Simulation summary

Q: What does RPBE give for Sn_3/NiAl(110) (clean surface) (lowest total energy among the structures sampled, no cluster-surface reaction) (remark: the same calculation in r2SCAN+rVV10 missed its lab check)?
A: The binding energy per atom against isolated adatoms (positive if bound) is 0.13 eV, the energy to detach one atom as an isolated adatom is 0.19 eV and the binding energy per atom against free atoms (positive if bound) is 3.26 eV.

Q: What does r²SCAN give for an O atom (neighbours Ga at 1.96 Å (which has 5 O), Zn at 1.98 Å (4 O), Zn at 2.13 Å (5 O), In at 2.14 Å (6 O); 2.62 Å from the defect) at interstitial H (charge -1; as H on metal; nearest metals Ga at 1.6 Å, In at 2.6 Å, Ga at 2.7 Å, Zn at 2.7 Å and Ga at 2.8 Å) in a-In–Ga–Zn–O with cation ratio In:Ga:Zn = 2:1:1 (remark: not checked against measurements; a learned potential made the glass; usually not the lowest form at this charge; without the cell's charged background, about 0.2 eV higher per unit of positive charge; with the core hole its sign may differ)?
A: The initial-state O 1s binding-energy shift (relative to its element's mean in the defect-free film) is -0.43 eV and the initial-state O 1s binding-energy shift (relative to the same atom without the defect) is -0.37 eV.

Task: estimate the RPBE//r2SCAN+rVV10 result for the removal of one surface atom as SiCl(g) on bare 2×2-reconstructed Si(111) containing adatoms and rest atoms, following chlorine adsorption to 3.9 × 10¹⁴ cm⁻² (1.53 nm² supercell) (remark: not checked against measurements; an upper bound).
Answer: removal energy (at the easiest site found, with any ligands taken from the surface) 3.92 eV

Q: What does r²SCAN give for F on O's site in Si2N2O [Cmc21] (net spin 1 μB at charge 0 and 0 μB at charge -1, in a metastable form at charge 0) (remark: one charge is never the lowest (negative U); it has rearranged away from the named sites; one vibration describes it poorly; such barriers missed their lab check, and real ones can be far lower)?
A: The classical capture barrier from the configuration-coordinate curves (electron capture at charge 0) is 0.00 eV, the Marcus capture barrier (electron capture at charge 0) is 0.06 eV and the Marcus capture barrier (hole capture at charge -1) is 0.00 eV.

Q: What does LAK on r2SCAN geometries give for a Zn atom (bonded to 4 O; 3.73 Å from the defect) at an O vacancy (charge 0; the missing O was bonded to 2 In and 2 Zn; nearest metals In at 1.2 Å, Zn at 2.0 Å, In at 2.5 Å, Zn at 2.7 Å and Zn at 3.6 Å) in amorphous In-Zn oxide (In:Zn = 1:5) (remark: such values missed their lab check; a learned potential made the glass)?
A: The quadrupole coupling C_Q of ⁶⁷Zn is 15.3 MHz.

Task: estimate the r2SCAN+rVV10 result for an unsupported (011) nanosheet comprising 8 cationic layers of orthorhombic Pca21-ZrO2 (polar axis ∥ c, H2O adsorbed on both sides (4 per side per 38 Å² cell), the positive side losing 1 H⁺ per cell to the negative side) (remark: not checked against measurements; some molecules are loosely bound and turn easily; sensitive to the arrangement of H).
Answer: vacuum level at the polarization's positive face minus that at its negative face 1.31 eV

Task: estimate the r2SCAN+rVV10 result for the reaction Si-CH3 + HBr → Si-Br + CH4 of one molecule with one Si-CH3 bond in amorphous carbon-doped silicon oxide (SiCOH) with a methyl/Si molar ratio of one third (represented by Si30C10O55H30) (single typical site: bond length 1.83 Å, Si under attack with 3 O and 1 C neighbors, departing C with 3 H and 1 Si neighbors and angles to the bond of 109°, 111° and 112°) (remark: not checked against measurements; the glass is a bond-switching model).
Answer: energy of the molecule beside the bond before it reacts (relative to the free gas and the empty glass) -0.20 eV

Q: What does rev-vdW-DF2 give for CH3CCHC(CH2)O* → CH3CCHCCH2* + O* on Al/Cu-terminated θ-CuAl2(101) (remark: this method missed its lab check)?
A: The activation barrier from the adsorbed reactant is 0.46 eV.

Q: What does HISS give for H at an interstitial site complexed with the C self-interstitial (H_i–C_i) in diamond (C) (N↑ − N↓ equivalent to 0 μB at q = +1 and 1 μB at q = 0)?
A: The mass-weighted displacement ΔQ between the charge states (+1/0) is 0.33 amu^½ Å and the largest displacement of an atom between the charge states (+1/0) is 0.03 Å.

Q: What does rev-vdW-DF2 give for the first-order saddle point for O diffusion into the Si-terminated tetragonal WSi2(112) surface (4.8 atoms of O per nm² adsorbed (4 per cell), weakest-bound atom between its most favourable site at most 2.15 Å below the surface and its most favourable site 2.15–4.3 Å below, the others remaining on the surface)?
A: The vibrational frequency of O in the fixed host (lower of two modes across the path) is 421 cm⁻¹ and the vibrational frequency of O in the fixed host (higher of two modes across the path) is 626 cm⁻¹.

Q: What does GGA-PBEsol give for Cd substituting for Al at the Σ9 (221)[1-10] symmetric tilt grain boundary in fcc Al (GB coverage: 1 Cd/(0.48 nm²), loading: tension along the GB normal, T: 0 K, lateral lattice: fixed, bicrystal: 80 sites, min. width: 5.6 Å, GB spacing: 14 Å) (remark: not checked against measurements; usually a few % past an instability)?
A: The ideal tensile strength (the highest normal stress) is 9.1 GPa.

Q: What does optB88-vdW//rev-vdW-DF2 give for the reaction Mo(PhEt)2* → Mo(PhEt)* + PhEt* on Mo(321) precovered with 7.8 H per nm² (1.67 nm² cell, PhEt: ethylbenzene) (remark: the same calculation in rev-vdW-DF2 missed its lab check on clean surfaces' barriers; any barrier to entering the layer is left out; DFT didn't follow the whole path)?
A: The energy of the transition state relative to the gas-phase reactant is -4.26 eV.

Q: What does DD-PBE0 on HSE06 geometries give for Ca at the Ga position complexed with B at the Ga position (Ca_Ga–B_Ga) in wurtzite GaN (charge 0, spin 1/2, about Cs symmetry, nucleus: Ca with 4 N at 2.22 to 2.29 Å, part of the defect, 3.14 Å from the atom with the most spin) (remark: the isotropic part lacks core polarization)?
A: The isotropic ⁴³Ca hyperfine coupling a is 0.06 MHz and the axial ⁴³Ca hyperfine coupling b (A∥ = a + 2b) is -0.21 MHz.

Task: estimate the ωB97M-V//ωB97X-D3(BJ) result for the gas-phase dissociation InCl2(hfac)⁻ → InCl(hfac)⁻ + Cl (hfac: hexafluoroacetylacetonato) (remark: not checked against measurements).
Answer: dissociation energy at 0 K 2.96 eV

Task: estimate the r2SCAN+rVV10//rev-vdW-DF2 result for solid FeNi2(acac)3(hfac)4 (molecular crystal, space group P21, 2 formula units per primitive cell, an ordered model of a disordered crystal) (remark: the same calculation in rev-vdW-DF2 missed its lab check on differences between like compounds).
Answer: static sublimation energy (no vibrations) 226.1 kJ/mol and sublimation enthalpy at 298 K (estimated as the static energy minus 2RT) 221.2 kJ/mol

Q: What does RPBE + harmonic transition-state theory on rescaled r2SCAN geometries and vibrations give for O migration by the interstitial mechanism in Ti2CN [I41/amd] (at rest O takes a site of N and pushes that atom out, in the slowest direction, within the (001) plane) (remark: not checked against measurements; the lowest interstitial has a host atom off its site, which may take a high barrier to reach; in the undisturbed crystal it would dissolve less, bind to vacancies much more strongly and perhaps move faster; most of the impurity would be trapped at vacancies, so a measured diffusivity would be lower; reaching this path from the most stable site may cost more)?
A: The log10 of the diffusivity in m²/s (100 °C) is -34.1, the log10 of the diffusivity in m²/s (400 °C) is -22.3, the log10 of the diffusivity in m²/s (800 °C) is -16.9, the activation energy of diffusion (Arrhenius slope at 400 °C) is 1.94 eV and the log10 of the diffusion prefactor D0 in m²/s (400 °C) is -7.8.

Task: estimate the B3LYP-D4/C-PCM result for the first transition state (TS1) along the pathway by which H3PO4 breaks the Si–O bond of Si(OH)2F-OSi(OH)3 (a cluster representing SiO2) in water (2 further explicit waters, etchant at 1 mol/L, associative path; at this point: Si-O forms).
Answer: Si-O distance (bond to the leaving group) 1.630 Å, magnitude of the imaginary frequency 112 cm-1, Si-O distance (forming bond) 2.184 Å and angle between the forming bond and the bond to the leaving group 85 degrees

Task: estimate the PBE0-D3(BJ)//ωB97X-D3(BJ) result for the ligand redistribution RuOF4(g) + Al(CH3)2Cl(g) → RuOClF3(g) + Al(CH3)2F(g) (remark: not checked against measurements).
Answer: transition-state enthalpy at 298 K (relative to the separated reactants, singlet path, step 1 of 2) -39.8 kJ/mol

Q: What does HSE06 + one-dimensional multiphonon theory give for a C monovacancy complexed with vanadium at the Si position in 4H-CSi [P63mc] (at the hexagonal C site and the quasi-cubic Si site, total magnetic moment 1 μB (charge +2) and 2 μB (charge +1), metastable state of charge +1) (remark: such values missed their lab check badly, and real capture can be far faster)?
A: The direct multiphonon capture cross-section at 300 K (hole capture at charge +1) is 8.9e-18 cm², the direct multiphonon capture cross-section at 150 K (hole capture at charge +1) is 1.6e-18 cm², the direct multiphonon capture cross-section at 450 K (hole capture at charge +1) is 1.9e-17 cm², the direct multiphonon capture coefficient at 300 K (hole capture at charge +1) is 8.2e-11 cm³/s and the activation energy of the capture cross-section near 300 K (hole capture at charge +1) is 0.05 eV.

Q: What does GGA-PBEsol give for the band of the antisymmetric Si-C stretch of CH3 bonded to Si (mixed with the rock of CH3 bonded to Si; 2 modes per cell) at the reacting site after the step SiMe3(NMe2) → SiMe3* + NMe2* on bare α-Al2O3(0001) (1.4 nm² cell) (remark: such values missed their lab check in r2SCAN+rVV10; other bonds also changed, which the equation doesn't show; the product may have lower forms)?
A: The harmonic wavenumber (intensity-weighted mean) is 665 cm-1.

Task: estimate the HSE result for interstitial H near the interface of Hf0.5Zr0.5O2/SiO2 on Si(001) (2.1 Å into the amorphous SiO2 from interface 2, the first interface of SiO2 with Hf0.5Zr0.5O2, bonded to 1 O at charge +1, bonded to 1 Hf at charge -1, Fermi level at the VBM of Si, against H2 molecules) (remark: one site in one model; not checked against measurements).
Answer: formation energy (charge -1) 0.69 eV

Task: estimate the PBEsol on HSE06 geometries result for Ti at an interstitial site (Ti_i) in zincblende AsGa (charge +1, spin 3/2, about Td symmetry, nucleus: Ga with 4 As at 2.39 to 2.53 Å and 1 Ti at 2.63 Å, 2.63 Å from the atom with the most spin, mean of 4 alike) (remark: the isotropic part lacks core polarization).
Answer: isotropic ⁶⁹Ga hyperfine coupling a 28.5 MHz and axial ⁶⁹Ga hyperfine coupling b (A∥ = a + 2b) 3.95 MHz

Task: estimate the ωB97M-V//ωB97X-D3(BJ) result for the reactant complex of the gas-phase abstraction Rh(C2H4)2(acac) + NH2 → Rh(CH3C(O)CHC(CH2)O)(C2H4)2 + NH3 (doublet; acac: acetylacetonate) (remark: not checked against measurements).
Answer: enthalpy at 298 K relative to the separated reactants -47.0 kJ/mol

Task: estimate the PBEsol ΔSCF on r2SCAN+rVV10 geometries result for a surface Ti atom (bonded to 5 N, and to C of the adsorbate; 0.1 Å below the adsorbate-free surface's top heavy atom) beside the adsorbed product of the step W(CO)6 → W(CO)5* + CO* on clean TiN(100) surface (θ = 0.86 nm⁻²) (remark: its lab check passed, but had no case like this; the program warned about the relaxation's electronic state; its calibration, in a metal, may not carry over; the product may have lower forms).
Answer: core-level Ti 2p3/2 binding energy (from the Fermi level, calibrated to one measured line) 454.66 eV